DFT results

Zr8C7 (space group Fm-3m) | r2SCAN | formation enthalpy -0.96 eV/atom
LiHoGe2Te4 (space group Pbam, orthorhombic) | r2SCAN+rVV10 | formation enthalpy -0.77 eV/atom
cobalt(III) phosphate (space group Cmcm, orthorhombic) | r2SCAN | formation enthalpy -1.88 eV/atom
SrCoAl4 (space group Pmma, orthorhombic) | PBEsol | formation enthalpy -0.39 eV/atom
Sr5GeTe3 (space group Cmcm, orthorhombic) | r2SCAN+rVV10 | formation enthalpy -1.48 eV/atom
La2Zn2O5 (space group Ima2) | r2SCAN | formation enthalpy -2.72 eV/atom
CsHf12Ga3C6Bi6 (space group P-62m) | r2SCAN+rVV10 | formation enthalpy -0.75 eV/atom
pyrochlore lanthanum dititanate | r2SCAN | formation enthalpy -3.58 eV/atom
Zr3Al2Si (space group Fddd, orthorhombic) | r2SCAN | formation enthalpy -0.68 eV/atom
BiNb2O6 (space group Pnma, orthorhombic) | r2SCAN | formation enthalpy -2.43 eV/atom
AgZnInO3 (space group R3m, rhombohedral) | r2SCAN | formation enthalpy -1.38 eV/atom
Cu2ZnSiTe2S2 (space group C2, monoclinic) | r2SCANh | formation enthalpy -0.46 eV/atom
Ti3Si2 (space group P4/mbm, tetragonal) | r2SCAN | formation enthalpy -0.80 eV/atom
Mg11Ga18S36 (space group P1) | r2SCAN | formation enthalpy -1.07 eV/atom
Ca5Ag12CdTe12 (space group C2/m) | HSEsol | formation enthalpy -0.73 eV/atom
Sc3SbTe (space group P4/nmm) | r2SCAN | formation enthalpy -1.06 eV/atom
Ba2Nd2Bi3 (space group R-3m) | r2SCAN+rVV10 | formation enthalpy -1.03 eV/atom
LuHfCuAl3 (space group R3m, rhombohedral) | r2SCAN | formation enthalpy -0.47 eV/atom
CuPtO2 (space group Pmmm) | r2SCAN | formation enthalpy -0.61 eV/atom
cubic zirconium(III) nitride | PBEsol | formation enthalpy -1.93 eV/atom; vs observed: formation enthalpy -87 kcal/mol (298 K)
Ga2ThI6 (space group P21/c, monoclinic) | r2SCAN+rVV10 | formation enthalpy -0.91 eV/atom
K3MoO5 (space group I4/mmm, tetragonal) | r2SCAN | formation enthalpy -2.03 eV/atom
LiCdAlF6 (space group P-6c2, hexagonal) | r2SCAN+rVV10 | formation enthalpy -3.29 eV/atom
TiNi8Zn3 (space group Pmma, orthorhombic) | r2SCAN | formation enthalpy -0.23 eV/atom